formula; symmetry; system; functional; result
Sc₆Te₂Se; C2/m; neutral scandium vacancy (next to 2 Se), 27 atoms per supercell; PBEsol; DOS within ~0.4 eV of EF 0.887 states/eV per atom
Cu₄Rh; I4/m; neutral rhodium vacancy, 30-atom host supercell, Rh-rich regime; PBEsol; formation energy E_f 0.85 eV
W₃V₂Ti₂; R-3m; -; PET-OMat-S (machine-learned potential); mean atomic volume 15.4 Å^3/atom
InPd₂O₄; I4₁/a; neutral interstitial hydrogen atom, 28 atoms per supercell; r2SCAN; displacement d_max of the most displaced host atom 0.387 Å